Simulation summary

PBE+D3(BJ) predicts that HfSnS4 (#10) (remark: without LO-TO splitting) has a top zone-centre optical mode of 327 cm⁻¹.
PET-MAD-S 1.6 (machine-learned potential) gives HfTi8 (Amm2) (remark: without LO-TO splitting) a top zone-centre optical mode of 230 cm⁻¹.
MACE-MPA-0 (machine-learned potential) predicts that TiTeO4 (#65) (remark: without LO-TO splitting) has a top zone-centre optical mode of 574 cm⁻¹.
PET-OMAD-S (machine-learned potential) gives Ca2Cd3Si (#166) (remark: without LO-TO splitting) a top zone-centre optical mode of 238 cm⁻¹.